HSE06 + one-dimensional multiphonon theory gives a vacancy of Si next to interstitial Cl in diamond cubic Si (space group Fd-3m) (net spin 1 μB at charge +2 and 0 μB at charge +1) (remark: may be a broken-symmetry spin state; such values missed their lab check badly, and real capture can be far faster) a hole capture cross-section σ_p at room temperature via direct multiphonon emission, defect charge q = +1 before capture of 1.2e-16 cm², a hole capture cross-section σ_p at 150 K via direct multiphonon emission, defect charge q = +1 before capture of 3.9e-17 cm², a hole capture cross-section σ_p at 450 K via direct multiphonon emission, defect charge q = +1 before capture of 1.7e-16 cm², a hole capture coefficient C_p at room temperature by direct multiphonon capture, initial charge state +1 of 1.8e-09 cm³/s and a local Arrhenius activation energy of the cross-section for capturing a hole at charge +1, near 300 K of 0.03 eV. a collision-limit estimate on PBE0-D3(BJ) predicts that the gas-phase reaction InF3(OMe2) → InF3 + Me2O (remark: not checked against measurements) has a common logarithm of an upper bound on the high-pressure-limit rate constant in s⁻¹ at 200 °C of 5.4, a common logarithm of an upper bound on the high-pressure-limit rate constant in s⁻¹ at 300 °C of 7.4 and a common logarithm of an upper bound on the high-pressure-limit rate constant in s⁻¹ at 400 °C of 8.9. r2SCAN gives an O atom (bonded to 2 Ga and 1 Zn at 1.80 to 2.10 Å) in a-InGaZnO (In:Ga:Zn = 1:3:2) (undefected host, quenched structure no. 4) (remark: such values missed their lab check; a learned potential made the glass) an electric quadrupole coupling constant C_Q of the O-17 nucleus of 5.57 MHz and a η (EFG) of 0.80. harmonic transition-state theory on r2SCAN+rVV10//rev-vdW-DF2 predicts that CHCHC* → CHC* + CH* on Al-terminated RuAl(100) (remark: the same calculation in rev-vdW-DF2 missed its lab check on barriers) has a log10 of the forward rate coefficient in s⁻¹ at 200 °C of -3.2, a log10 of the forward rate coefficient in s⁻¹ at 300 °C of -0.2, a log10 of the forward rate coefficient in s⁻¹ at 400 °C of 1.9 and a log10 of the reverse rate constant in s⁻¹ at 300 °C, per site at unit coverages of 7.0. RPBE on r2SCAN+rVV10 geometries gives one Ir atom on free-standing 1L 1H-MoS₂ with a 21.8°-misoriented 5-7 tilt boundary with S-S bonds (remark: the same calculation in r2SCAN+rVV10 missed its lab check; the path didn't fully converge) a transition-state energy relative to the isolated atom, for passage through the sheet of -4.59 eV and a saddle-point energy for permeation through the sheet, relative to an adatom on the pristine sheet of -2.14 eV. r2SCAN+rVV10 predicts that the tetragonal (P42/nmc) phase of HfO₂ doped with Gd on 6.25% of cation sites, with 1.56% of the O sites vacant for charge compensation (epitaxial constraint: polar phase (001), biaxial strain -3%, orientation of lowest energy for this phase, 1 SQS, Hf₃₀Gd₂O₆₃) has a volume per cation of 32.43 Å3 and an in-plane film stress, averaged over the two in-plane directions (tensile > 0) of -10.1 GPa. transition-state theory on optB88-vdW//r2SCAN+rVV10 gives the reaction O-H* + HfCl4 → O-HfCl3* + HCl at a full inhibitor layer of aniline (bound by aniline + OH* → C6H6N* + H2O; 2.3 per nm²) on m-ZrO₂(-111) hydroxylated with 4.5 bridging OH nm⁻² (in-plane cell area 1.33 nm², pressure of the gas 10 Pa) (remark: not checked against measurements; an unconfirmed saddle; with estimated vibrations) a decadic logarithm of the reaction probability per incident molecule at 250 °C of 0.0. DD-RSH-CAM predicts that S on O's site in α-quartz GeO2 (space group P3121) (remark: this charge state isn't settled) has a nearest-neighbour S–O distance, charge state +4 of 1.63 Å, an off-center distance of the S dopant, charge state +4 of 2.16 Å, a nearest-neighbour S–O distance, charge state +3 of 1.52 Å, an off-center distance of the S dopant, charge state +3 of 1.19 Å, a nearest-neighbour S–Ge distance, charge state +1 of 2.25 Å and an off-center distance of the S dopant, charge state +1 of 0.59 Å. ωB97M-V/C-PCM//B3LYP-D4 with no outer waters and a literature proton hydration energy gives C₆H₈N₃O₂⁻ = C₆H₇N₃O₂²⁻ + H⁺ in water (ligand, in any protonation state: L-histidinate) (remark: the same calculation in ωB97M-V/SMD missed its lab check) a pKa (25 °C) of 18.7. transition-state theory on optB88-vdW//r2SCAN+rVV10 gives the reaction [C4H12NSi]H* + MoO2Cl2 → [C4H12NSi]MoO2Cl* + HCl at a full inhibitor layer of bis(dimethylamino)dimethylsilane (bound by SiMe2(NMe2)2 + 2 H* → SiC4H13N* + C2H7N; 2.0 per nm²) on native oxide of tungsten, modeled as amorphous WO₃ with 4.1 OH per nm² (in-plane cell area 1.46 nm², pressure of the gas 10 Pa) (remark: not checked against measurements; from a constrained structure, not a true saddle; one patch of a glass that a learned potential made; other bonds change too; the reference layer relaxed to a lower form; with estimated vibrations) an activation energy for reaction out of the adsorbed state from the Arrhenius equation at 400 °C of 0.92 eV, a log10 k_fwd (k_fwd in s⁻¹, adsorbed reactant) at 400 °C of 6.3 and a decadic logarithm of the reaction probability per incident molecule at 400 °C of -4.7. rev-vdW-DF2 gives the bond scission of adsorbed CO₂ that gives CO* and O* on cobalt (0001) a length of the breaking O-C bond in the transition state of 1.59 Å, a magnitude of the TS imaginary frequency with the slab atoms held fixed of 375 cm^-1, a net QTAIM charge on the adsorbate in the transition state of -0.87 e and a zero-point energy correction to the forward activation energy of -0.07 eV. PBEsol on r2SCAN geometries predicts that an additional vanadium atom in the amorphous W₂N matrix (relaxed from the largest voids, site-averaged) (remark: not checked against measurements; a learned potential made the glass; the glass settled further at some sites) has a solution energy referenced to bulk V of -0.97 eV. ωB97X-D3(BJ) predicts that gaseous SiMe3(vinyl)⁺ (doublet, cation of: vinyltrimethylsilane) has a maximum Hirshfeld spin population on a single CH3 ligand of 0.20 and a Hirshfeld spin density on the vinyl ligand of 0.72. rev-vdW-DF2 predicts that Ta(CH3NCH2)(N(CH3)2)4 adsorbed on N-terminated ε-TaN(10-11) (remark: this method missed its lab check; some starts fell apart, so it may be short-lived) has a ΔE_form (ref. Ta(s), CH₄(g), NH₃(g), H₂(g)) of 5.50 eV. one-shot HSE06 on r2SCAN+rVV10 orbitals and geometries predicts that an unsupported (11-20) slab of corundum-type α-Al₂O₃ (space group R-3c) containing 3 cation layers (orientation given in the axes of a 4.8 × 4.8 × 13.0 Å cell, both faces clean) (remark: not checked against measurements; it may have no barrier to the lower form; only metastable) has a surface energy γ (mean of both faces) of 2.1 J/m2 and an energy relative to the bulk α (corundum, R-3c) phase of 774.0 meV per cation. LDA on rescaled PBEsol geometries gives the (021) surface of NiSi₂ (fluorite structure, unreconstructed, terrace ending in a whole Si-Ni-Si layer, vicinal to (111), third lowest-energy edge termination in PBEsol at midway chemical potentials, whose least coordinated atom is Si with 4 neighbours, stoichiometric) (remark: not checked against measurements) a surface energy γ of 1.8 J/m2.